First-principles data

GaN, substitutional Na on the Ga site (Na_Ga), charge -2, C3v symmetry, local vibrational mode: the 5th highest of 7, 2-fold degenerate, in a phonon gap
functional: r2SCAN meta-GGA
highest single-atom kinetic energy fraction of the mode among 3 N neighbors at 2.19 Å from the defect Na atom: 0.23
mode kinetic energy fraction on N at 2.19 Å from the defect Na atom (2nd highest value among 3 such neighbors): 0.22
fractional contribution of the defect's sodium atom to the kinetic energy of the mode: 0.20
mode kinetic energy fraction on N at 2.19 Å from the defect Na atom (3rd highest value among 3 such neighbors): 0.20